According to DFT (PBEsol), W2NbTaO8 [Cmm2] (+2% isotropic strain within the (010) plane) (remark: doubtful: the cells may differ in a second way, such as a distortion that only some of them made, so their differences needn't come from the stated change) has a volume of 11.7 Å³/atom.
According to DFT (r2SCAN), TaZrYLu [Pmm2] (at a pressure of 4 GPa) has a calculated band gap of 0.00 eV.
At the DFT (PBEsol) level, Ga2Al2SbAs3 [Fmm2] (at 3 GPa) shows a lattice constant a of 8.083 Å, a lattice constant b of 8.078 Å, a lattice constant c of 11.40 Å, a density of 4.819 g/cm³, a mean distance to the nearest neighbour of 2.446 Å and a shortest distance from Al to its first shell of neighbours of 2.422 Å.
At the PBE+D3 level, B2PN [P-4m2] (-0.8% isotropic strain within the (001) plane) shows a mean electron effective mass of 0.28 m_e.